{"compound": "ErNi6Si4", "space_group": "P-6m2", "method": "r²SCAN", "cell volume per atom [Å^3/atom]": 12.3}
{"compound": "Cs2N2F", "space_group": "C2/m", "method": "r²SCAN", "cell volume per atom [Å^3/atom]": 26.3}
{"compound": "La2OS2", "space_group": "P21/c", "method": "r²SCAN", "cell volume per atom [Å^3/atom]": 22.8}
{"compound": "CsNiCrF6", "space_group": "Imma", "method": "r2SCAN+U", "cell volume per atom [Å^3/atom]": 15.2}
{"compound": "Sr3Au4Ge4 (strontium gold germanide)", "space_group": "Immm", "method": "r²SCAN", "cell volume per atom [Å^3/atom]": 23.5}
{"compound": "Mn-Fe compound Mn5Fe", "space_group": "Cmmm", "method": "r²SCAN", "cell volume per atom [Å^3/atom]": 13.5}
{"compound": "Al2IrO6 (aluminum iridium oxide)", "space_group": "P42/mnm", "method": "r²SCAN", "cell volume per atom [Å^3/atom]": 9.5}
{"compound": "Ba2Sr2CaTi5O15", "space_group": "Amm2", "method": "HSE06", "cell volume per atom [Å^3/atom]": 12.2}